First-principles data

DFT (r2SCAN) run on SrPd12P6 [R-3m] finished: density of states at the Fermi energy = 0.58 per eV per atom
DFT (r2SCAN) run on DyCo4B [P6/mmm] finished: reflectance at a wavelength of 450 nm = 53 %, reflectance at a wavelength of 550 nm = 58 %, reflectance at a wavelength of 633 nm = 62 %, reflectance at a wavelength of 650 nm = 62 %
DFT (r2SCAN) run on YAlGe [Cmcm] finished: mean Bader basin volume V_Bader of Y = 16.2 Å³, mean Bader basin volume V_Bader of Al = 15.7 Å³, mean Bader basin volume V_Bader of Ge = 29.0 Å³
r2SCAN+rVV10 run on Tm2Te5O13 [P-1] finished: elastic stiffness C24 = 4.5 GPa, elastic stiffness C25 = -0.8 GPa, elastic stiffness C26 = -10.4 GPa, elastic stiffness C34 = -6.0 GPa, elastic stiffness C35 = 7.9 GPa, elastic stiffness C36 = 4.9 GPa
DFT (r2SCAN) run on Sc4SiTe2S [P2/m] finished: atomic volume = 22.2 Å^3/atom
DFT (r2SCAN) run on TiRhAu4 [Cm] finished: elastic stiffness C44 = 33.4 GPa, elastic stiffness C55 = 42.6 GPa, elastic stiffness C66 = 45.0 GPa, elastic stiffness C15 = 18.3 GPa, elastic stiffness C25 = -13.6 GPa, elastic stiffness C35 = 17.3 GPa
r2SCAN+U run on Na5Np3O12 [P-62m] finished: mean Bader basin volume V_Bader of Na = 8.4 Å³, mean Bader basin volume V_Bader of Np = 14.4 Å³, mean Bader basin volume V_Bader of O = 15.7 Å³
DFT (r2SCAN) run on Pd3SbP [P21/c] finished: Pd 4d projected DOS at the Fermi level (states/eV per Pd atom) = 0.21, Sb 5s projected DOS at the Fermi level (states/eV per Sb atom) = 0.085, Sb 5p projected DOS at the Fermi level (states/eV per Sb atom) = 0.34, P 3p projected DOS at the Fermi level (states/eV per P atom) = 0.30
hybrid DFT (HSE06) run on Sr3CuFe2O8 [Pmm2] finished: calculated energy band gap = 0.00 eV
hybrid DFT (HSE06) run on MgHf4S8 [C2/m] finished: calculated energy band gap = 0.00 eV
DFT (r2SCAN) run on Ta3Mo2B6 [Cmmm] finished: width of the hyperbolic frequency range = 0.00 eV, ⟨ε2^inter⟩ (800–2500 nm) = 43
r2SCAN+rVV10 run on RaAgBr3 [C2/m] finished: hole effective mass along [010] = 0.67 m₀, mh* at 10° from [10−1] = 2.0 m₀, hole effective mass at 30° from the normal to the ab plane = 3.8 m₀